{"compound": "Sr4P2Se", "space_group": "Fd-3m", "method": "r²SCAN+rVV10", "distance to the next valence band [eV]": 0.00}
{"compound": "YBO3 (yttrium orthoborate)", "space_group": "Cmcm", "method": "DFT (r2SCAN)", "distance to the next valence band [eV]": 0.15}
{"compound": "Rb2SiCl5F", "space_group": "I4mm", "method": "r²SCAN+rVV10", "distance to the next valence band [eV]": 0.08}
{"compound": "Ba3(BO3)Br3", "space_group": "P-1", "method": "r²SCAN+rVV10", "distance to the next valence band [eV]": 0.09}